According to HSE06, a (010)-oriented HfZrCoSi2 surface in C2/m (3.8-Å-thick slab) has a work function of 4.27 eV.
According to r2SCAN, a (110) film of Ba2MgAu (with a thickness of about 8 Å, orientation given in the ordered crystal's own axes) has a work function of 2.37 eV.
According to PBEsol, a (10-10)-oriented Ti2CSb surface in P6_3/mmc (13.9-Å-thick slab) has a work function of 3.36 eV.
According to rev-vdW-DF2, a (0001)-oriented TaIr3 surface in R-3m (11.1-Å-thick slab) has a work function of 5.59 eV.
According to HSE06, a (10-10) film of Pd6InBi2 (about 13 Å thick (on the ordered crystal's own axes)) has a work function of 4.34 eV.
According to LDA, a (010)-oriented Zr2ZnAl surface in Amm2 (5.0-Å-thick slab) has a work function of 3.59 eV.
At the BLYP level, the (100) surface of ZrHgS2 in C2/c (15.5 Å film) shows a work function of 4.69 eV.
At the r2SCAN level, a (100)-oriented Sr2Cu2CoO2S2 surface in I4/mmm (7.6-Å-thick slab) shows a work function of 3.76 eV.
At the LDA level, a (100)-oriented TiNi2Al5 surface in I4/mmm (3.9-Å-thick slab) shows a work function of 4.46 eV.
According to r2SCAN, a (100)-oriented Ag4Al3 surface in Immm (6.1-Å-thick slab) has a work function of 4.17 eV.
At the LDA level, a sheet of Ni2Al2Se5 in P-3m1 (1 monolayer) (remark: not the ground state; doubtful) shows a work function of 4.17 eV.
At the HSE06 level, a (100)-oriented Ba2Mg6In surface in C2/m (21.2-Å-thick slab) shows a work function of 2.58 eV.
According to HSE12, a (10-11)-oriented AlB2-type yttrium diboride surface (11.4-Å-thick slab) has a work function of 3.19 eV.
According to LDA, a (010) film of NbMo4 (thickness ≈ 9 Å, indexed as {110} in the underlying cubic cell) has a work function of 4.43 eV.
At the r2SCAN level, a (101)-oriented LaCu2Zn4 surface in I4/mmm (8.0-Å-thick slab) shows a work function of 4.48 eV.
According to PBEsol, a (101)-oriented LaTi2Ga4 surface in I4/mmm (12.7-Å-thick slab) has a work function of 4.40 eV.
At the r2SCAN+rVV10 level, a (010)-oriented MoNiB2 surface in P2_1/m (7.6-Å-thick slab) shows a work function of 5.01 eV.
According to HISS, a (010) film of Bi2InSbTe6 (with a thickness of about 10 Å, orientation given in the ordered crystal's own axes) (remark: doubtful: this k-mesh is coarse for a metal) has a work function of 4.43 eV.
At the SG4 level, a (100) film of Ta7Mo (about 9 Å thick ({110} on the underlying cubic axes), with W for the outermost Mo) shows a work function of 4.75 eV.
According to r2SCAN+rVV10, a (010)-oriented Sc6NiZn5 surface in Cmmm (6.9-Å-thick slab) has a work function of 4.09 eV.
According to LDA, a sheet of 1T-tantalum carbosulfide (1 monolayer) has a work function of 5.61 eV.
At the PBEsol level, a (110)-oriented CoPd3 surface in P4/mmm (7.6-Å-thick slab) shows a work function of 5.02 eV.
According to PBEsol, the (100) surface of Na2SrCoO4 in I-4 (8.5 Å film) has a work function of 4.79 eV.
At the HSE06 level, the (110) surface of Ca2Mg3Y in P4/mmm (8.1 Å film) shows a work function of 3.27 eV.
According to r2SCAN, a (110) film of MgPtIn (t ≈ 11 Å, outermost In atoms replaced with Cd) has a work function of 3.89 eV.
According to r2SCAN+D3(BJ), the (010) surface of HfZr2TiN4 in C2/m (6.3 Å film) has a work function of 3.11 eV.
According to BEEF-vdW, a (11-20)-oriented Hf2CSb surface in P6_3/mmc (5.1-Å-thick slab) has a work function of 4.14 eV.
At the TASK level, a (0001)-oriented Rh3Pt surface in P6_3/mmc (6.6-Å-thick slab) shows a work function of 4.93 eV.
According to PBEsol, the (010) surface of Ca3Al2Si2 in Immm (6.7 Å film) has a work function of 3.45 eV.
At the PBEsol level, a (100)-oriented trinickel aluminide surface in Pmmn (8.1-Å-thick slab) shows a work function of 5.04 eV.
According to PBEsol, the (100) surface of Ru2Co2NiSi10 in C2/m (9.1 Å film) has a work function of 4.46 eV.
At the vdW-DF level, a sheet of Cu2Sb2Se5 shows a work function of 5.43 eV.